The reaction Si-H* + Ni(acac)2 → Si-Ni(acac)* + Hacac (ligand exchange on a hydrogen-ended surface) on Si(100)-(2×1)-H with singly H-terminated dimer atoms (1.18 nm² cell) was studied in transition-state theory on rev-vdW-DF2//r2SCAN+rVV10 (remark: not checked against measurements; a structure isn't fully relaxed; crowded by its periodic images; the products lie above the transition state), where its log10 k (s⁻¹) for barrier crossing from the adsorbed state, 100 °C equals -0.6, its log10 k (s⁻¹) for barrier crossing from the adsorbed state, 200 °C equals 2.3, its log10 k (s⁻¹) for barrier crossing from the adsorbed state, 300 °C equals 4.1 and its log10 k (s⁻¹) for barrier crossing from the adsorbed state, 400 °C equals 5.4.

The reaction (O)2Al(OiPr)* + H2O → (O)2Al(OH)* + iPrOH (co-reactant's ligand exchange; following O-H* + AlMe2(OiPr) → O-AlMe(OiPr)* + CH4 and then O-H* + O-AlMe(OiPr)* → (O)2Al(OiPr)* + CH4; the grafted Al is bonded to two O, one OH and one Si of the surface) on amorphous SiO2 surface with 4.1 OH groups per square nanometer (1.45 nm² cell) was studied in transition-state theory on r2SCAN+rVV10 (remark: this method missed its lab check on barriers; one patch of a glass that a learned potential made; the products lie above the transition state), where its log10 k for the surface reaction of the adsorbed reactant (k in s⁻¹, 100 °C) equals 8.3, its log10 k for the surface reaction of the adsorbed reactant (k in s⁻¹, 200 °C) equals 9.1, its log10 k for the surface reaction of the adsorbed reactant (k in s⁻¹, 300 °C) equals 9.7 and its log10 k for the surface reaction of the adsorbed reactant (k in s⁻¹, 400 °C) equals 10.0.

Within transition-state theory on rev-vdW-DF2//r2SCAN+rVV10, the reaction H2S → SH* + H* (dissociative adsorption) on bare Ge(100), with buckled dimers (p(2×2)) (1.28 nm² cell) (remark: r2SCAN+rVV10 missed its lab check on barriers) is found to have a log10 k (s⁻¹) for barrier crossing from the adsorbed state, 100 °C of 10.0, a log10 k (s⁻¹) for barrier crossing from the adsorbed state, 200 °C of 10.4, a log10 k (s⁻¹) for barrier crossing from the adsorbed state, 300 °C of 10.7 and a log10 k (s⁻¹) for barrier crossing from the adsorbed state, 400 °C of 10.9.

Within transition-state theory on r2SCAN+rVV10, the reaction O-H* + AlHMe2 → O-AlMe2* + H2 (first ligand exchange) on hydroxylated α-Al2O3 (0001) with a bridging OH density of 15.3 nm⁻² (1.37 nm² cell) (remark: this method missed its lab check on barriers; a higher saddle may lie on the way; other bonds change too) is found to have a log10 k for the surface reaction of the adsorbed reactant (k in s⁻¹, 100 °C) of 8.3, a log10 k for the surface reaction of the adsorbed reactant (k in s⁻¹, 200 °C) of 9.2, a log10 k for the surface reaction of the adsorbed reactant (k in s⁻¹, 300 °C) of 9.8 and a log10 k for the surface reaction of the adsorbed reactant (k in s⁻¹, 400 °C) of 10.2.

The etch step (*N)3Si(NH2) + HF(g) → (*N)2SiF(NH2) + *NH (HF breaking the Si-N back bond) on amorphous Si3N4 slab bearing 4.3 NH2 and 4.3 NH per square nanometer of surface (at the Si that starts bonded to N at 1.73, N at 1.73, N at 1.79 and N at 1.79 Å, whose 1.79 Å bond breaks, 1.16 nm² cell) was studied in transition-state theory on rev-vdW-DF2//r2SCAN+rVV10 (remark: r2SCAN+rVV10 missed its lab check on barriers; a higher saddle may lie on the way; its edge-sharing tetrahedra may be unusually reactive; one patch of a glass that a learned potential made; one site of one small amorphous model; the surface is metastable, as it has a lower form), where its log₁₀ of the surface reaction rate constant k (s⁻¹) from the adsorbed state at 25 °C equals -2.9, its log₁₀ of the surface reaction rate constant k (s⁻¹) from the adsorbed state at 250 °C equals 3.4 and its log₁₀ of the surface reaction rate constant k (s⁻¹) from the adsorbed state at 600 °C equals 6.8.

The reaction SbH* → Sb* + H* (decomposition of an adsorbed fragment; the group's H moves to a surface Ge atom that is bonded to its site) bridging neighbouring atoms of two dimers in one row (Ge and Ge) on Ge-terminated Si(001)-2×1, otherwise clean (2.36 nm² cell) was studied in transition-state theory on RPBE//r2SCAN+rVV10 (remark: r2SCAN+rVV10 missed its lab check on barriers; a state with two lone dangling bonds may have a lower, spin-polarized form), where its log₁₀ k at 400 °C (barrier crossing, k in s⁻¹) equals 9.0, its log₁₀ k at 600 °C (barrier crossing, k in s⁻¹) equals 9.9, its log₁₀ k at 800 °C (barrier crossing, k in s⁻¹) equals 10.4 and its log₁₀ k at 1000 °C (barrier crossing, k in s⁻¹) equals 10.8.